DFT results

Calculations on the (100) ordered In0.25Ga0.75N surface (#31) with DFT-r2SCAN yield a surface energy of 1.78 J/m².
Calculations on the (10-10) surface of Hf2AlC MAX phase (P63/mmc) with DFT-r2SCAN yield a surface energy of 1.97 J/m².
With DFT-r2SCAN, we obtain for a (102) slab of copper gallium tin selenide Cu3Ga3SnSe8 (#81) (remark: may be polar) a surface energy of 0.49 J/m².
With r²SCAN+rVV10, we obtain for a (101) slab of zinc chloride ZnCl2 (#122) (remark: may be polar) a surface energy of 0.69 J/m².
With DFT-r2SCAN, we obtain for the (112) tetragonal SrMoO4 surface a surface energy of 0.60 J/m².
With r²SCAN+rVV10, we obtain for the (42-3) TlSeS surface (#5) a surface energy of 0.35 J/m².
With DFT-r2SCAN, we obtain for a (101) slab of platinum silicide Pt12Si5 (#87) (remark: perhaps lowered by a distortion) a surface energy of 1.34 J/m².
With DFT-r2SCAN, we obtain for the (001) GdSF surface (#129) a surface energy of 0.56 J/m².
Calculations on a (11-20) slab of protactinium vanadium oxide PaV3O6 (#146) with DFT-r2SCAN yield a surface energy of 1.51 J/m².
With DFT-r2SCAN, we obtain for the (001) surface of BaTi2As2O (P4/mmm) a surface energy of 0.62 J/m².
Calculations on the (001) surface of Ir5In2Sn5 (I4mm) with DFT-r2SCAN yield a surface energy of 1.25 J/m².
Calculations on the (1-10) surface of Rb2Te3O7 (P-1) with DFT-r2SCAN yield a surface energy of 0.21 J/m².